First-principles data

Ba1 Co2 P2 (I4/mmm) / r2SCAN / CIELAB lightness L* 68 / a* value 2 / CIELAB yellow-blue coordinate b* 4 / chroma in the CIE L*a*b* colour space 4
Ag1 Al1 Y1 (C2/m) / r2SCAN / Im ε_inter at ħω = 0.5 eV 59 / Im ε_inter at ħω = 0.75 eV 45 / Im ε_inter at ħω = 1 eV 40 / Im ε_inter at ħω = 1.25 eV 28 / Im ε_inter at ħω = 1.5 eV 20 / Im ε_inter at ħω = 2 eV 12
Al4 Fe1 Mg1 (Pmma) / r2SCAN+SOC / magnetocrystalline anisotropy constant 0.097 MJ/m³ / magnetocrystalline anisotropy (MCA) 0.058 meV per magnetic atom / spin contribution to the magnetization 0.11 T
Ti3 W1 (Fm3̄m) / r2SCAN / Im ε_inter at ħω = 3 eV 16 / Im ε_inter at ħω = 5 eV 12
Fe2 Zn3 (I4/mmm) / r2SCAN / Im ε_inter at ħω = 3 eV 13 / Im ε_inter at ħω = 5 eV 9.0
Ag2 Ge1 Hg1 S1 Se3 (Cm) / r2SCAN+rVV10 / average volume per atom 24.9 Å³/atom
Br2 I1 O1 Rb5 (Immm) / r2SCAN+rVV10 shifted to the HSE06 gap / refractive index for 589 nm light polarised parallel to the a-axis 1.68 / refractive index along the b axis at 589 nm 1.69 / n_c(589 nm) 1.68
Ge4 La3 Ni2 (C2/m) / r2SCAN / average partial charge on lanthanum by Bader partitioning 1.54 e / average partial charge on nickel by Bader partitioning -0.60 e / average partial charge on germanium by Bader partitioning -0.85 e
Cu1 In1 Pd1 Pt1 (I4̄m2) / r2SCAN / unscreened Drude ħω_p 6.85 eV / minimum unscreened ħω_p over polarizations 5.89 eV / localised surface plasmon Q factor (−ε_1/ε_2) for 633 nm light 0.33 / absorptance averaged over the solar spectrum in the opaque limit 34 % / visible light transmittance of a 10 nm film 29 % / width of the hyperbolic frequency range 0.00 eV
C3 P1 Ti4 (R3̄m) / r2SCAN / formation energy from the elements -1.02 eV per atom
TlPbGaF6 (P312) / r2SCAN+SOC / spin-orbit-induced spin splitting in the valence band 0.00 meV / magnitude of the conduction-band spin splitting 65 meV / spin-splitting strength α in the conduction band 0.37 eV Å
Eu1 P2 Ru2 (I4/mmm) / r2SCAN / electronic DOS at the Fermi energy 0.43 per eV per atom
Mn3NpO6F2 (C2/m) / r2SCAN+U / magnetic polarization J 1.10 T
Al1 Cu1 Ni1 (Pnma) / r2SCAN / Im ε_inter at ħω = 3 eV 9.0 / Im ε_inter at ħω = 5 eV 8.3
C₄H₆AgN₃ (Pna2₁) / r2SCAN+rVV10 / mean Bader atomic volume of silver 21.8 Å^3 / mean Bader atomic volume of carbon 8.5 Å^3 / mean Bader atomic volume of nitrogen 12.9 Å^3 / mean Bader atomic volume of hydrogen 6.3 Å^3
Cu3 F12 La1 Tl2 (P1̄) / r2SCAN+U / net spin magnetic moment including spin–orbit interaction 2.00 μB per formula unit
Ni1 O2 Se1 (P1) / r2SCAN+U / Curie-Weiss temperature θ_CW -148 K
B7 Ni1 Y3 (Cmcm) / r2SCAN / average interband ε₂ between 800 and 2500 nm 26
BaAgSb (P-6m2) / r2SCAN+rVV10 / linear pressure coefficient of E_g -2.4 meV/GPa / calculated band-gap deformation potential dE_g/d ln V 0.11 eV / calculated a_V (lowest direct gap) -2.84 eV / bulk modulus 44.4 GPa
Ca4 N8 Ta3 Ti1 (R3̄m) / r2SCAN / Im ε_inter at ħω = 3 eV 6.9 / Im ε_inter at ħω = 5 eV 3.7
Zr2FeIr2CuAl2 (P-4m2) / r2SCAN / partial DOS of Zr 4d states at E_F per eV and Zr atom 0.38 / partial DOS of Fe 3d states at E_F per eV and Fe atom 1.42 / partial DOS of Ir 5d states at E_F per eV and Ir atom 0.42 / partial DOS of Cu 3d states at E_F per eV and Cu atom 0.15 / partial DOS of Al 3p states at E_F per eV and Al atom 0.31
Ag1 Mg5 Sc4 (P4/mmm) / r2SCAN / formation energy from the elements -0.07 eV per atom
Ga1 La2 Mn1 O6 (P2₁/c) / r2SCAN+U / V_zz(La) -10.8 ×10²¹ V/m² / EFG asymmetry parameter η at the La site 0.22 / unsigned quadrupole coupling constant (QCC) of La 53.9 MHz / highest La NQR frequency 11.5 MHz / V_zz(Mn) -3.19 ×10²¹ V/m² / EFG asymmetry parameter η at the Mn site 0.21
Nd2 Ni7 P4 (Pmn2₁) / r2SCAN / unscreened Drude ħω_p 2.03 eV / minimum unscreened ħω_p over polarizations 1.70 eV / lowest plasmon energy 17.66 eV / localised surface plasmon Q factor (−ε_1/ε_2) for 633 nm light 0.03 / absorptance averaged over the solar spectrum in the opaque limit 47 % / visible light transmittance of a 10 nm film 34 %
Bi1 Br6 Li1 Pb1 (P3̄1c) / r2SCAN+rVV10 / bromine 4p occupation number per atom 5.4 / Br 4p-band center vs. VBM (occupied states) -1.84 eV
Mo1 Sc3 (Pnma) / r2SCAN / closest Sc–Mo contact distance 2.74 Å
Ag2 Se2 Sr1 (I4/mmm) / r2SCAN / calculated smallest direct gap 1.14 eV
Hf3NbC4 (R-3m) / r2SCAN / electronic DOS at the Fermi energy 0.23 per eV per atom
Ag5 Cl6 K1 (C2/m) / r2SCAN / density-of-states mass of conduction electrons 0.33 m_0 / effective density of states for electrons at room temperature 4.8e+18 cm^-3 / gap to the next-higher conduction band 2.77 eV / m_h* 1.8 m_0 / hole DOS mass m_dh 5.8 m_0 / N_v at room temperature 3.5e+20 cm^-3
Pd3CuGa2 (Ibam) / r2SCAN / average volume per atom 14.6 Å³/atom
Cu1 Fe1 Pd1 Pt1 (I4̄m2) / r2SCAN / formation energy from the elements -0.26 eV per atom
LaPdGa2Ge (Imm2) / r2SCAN / lanthanum 5d occupation number per atom 2.1 / lanthanum 5d band centre (filled states only, Fermi level at zero) -2.55 eV / lanthanum 4f occupation number per atom 0.2 / lanthanum 4f band centre (filled states only, Fermi level at zero) -1.93 eV / palladium 4d occupation number per atom 9.3 / palladium 4d band centre (filled states only, Fermi level at zero) -3.37 eV